formula & symmetry & theory & remark & lowest optical phonon at the zone centre (negative if imaginary) [cm⁻¹] \\
\hline
Ni$_3$S$_4$Sn & P$\bar{4}$3m & DFT-PBEsol & - & 83.74 \\
AgAlSr & P$\bar{6}$2m & DFT-PBEsol & - & 49.65 \\
Cu$_6$S$_5$Se & C222 & PET-OMat-S (machine-learned potential) & - & 72.64 \\
ErGa$_4$Hf$_2$ & I4/mmm & MACE-MPA-0 (machine-learned potential) & - & 11.81 \\
VCu3 & P63/mmc & HISS & not the ground state & 90.70 \\
MgSn$_3$Sr$_2$ & Cm & DFT-PBEsol & - & 65.18 \\
Li6H2ClF3 & Cm & SevenNet-0 (machine-learned potential) & doubtful: it relaxed to a cell whose proportions differ from the given one's by over 8% & 119.8 \\
Ca5In4Al & P4/mmm & PET-OMAD-S (machine-learned potential) & - & 48.09 \\